AgCu5 [P4/mmm], at 5 GPa
functional: r²SCAN
mean atomic volume: 12.1 Å^3/atom

Ga1 In1 N4 Y2 [R3m]
functional: LDA
mean atomic volume: 15.2 Å^3/atom

Al2 La1 Rh3 [P6/mmm]
functional: rev-vdW-DF2
min. optical phonon freq. at Γ (imag. as negative): 29.57 1/cm

Ba6ZrO8 [Fm-3m]
functional: SevenNet-0 (machine-learned potential)
mean atomic volume: 21.4 Å^3/atom

Co2 P2 Ti1 [P-3m1]
functional: r2SCAN+rVV10
mean atomic volume: 12.7 Å^3/atom

LaYMn2Co2P4 [C222]
functional: r²SCAN
theoretical density: 6.384 g/cm³
mean NN distance: 2.372 angstrom
unit-cell parameter a: 5.384 angstrom
b: 10.39 angstrom
length of lattice vector c: 5.388 angstrom
average of the 4 shortest interatomic distances from the Co site: 2.197 angstrom

NiAs-type ScTe, +2% biaxial strain parallel to (11-20)
functional: HSE
min. optical phonon freq. at Γ (imag. as negative): 115.9 1/cm

Cu1 Ru2 W1 [Cmcm]
functional: GGA-PBEsol
min. optical phonon freq. at Γ (imag. as negative): 97.71 1/cm
electron-phonon coupling constant λ: 0.522
300 K electron mean free path: 2.670 nm

Bi2 O2 Se1 [I4/mmm], under +4.5% shear between [001] and [110]
functional: GGA-PBEsol
theoretical energy band gap: 0.47 eV

HfNiCuIn [F-43m], -2% biaxial strain in the (001) plane
functional: HISS+SOC
theoretical energy band gap: 0.00 eV

β-MoGe2, [100] axis strained by -3.6%, remaining dimensions unchanged
functional: PET-MAD-S 1.6 (machine-learned potential)
strain energy Es: 19.14 meV atom⁻¹
uniaxial stress σ (positive in tension): -11.61 GPa

Br1 I1 Pb1 [R-3m], +1% biaxial strain parallel to (0001)
functional: HSE06+D3
min. optical phonon freq. at Γ (imag. as negative): 12.37 1/cm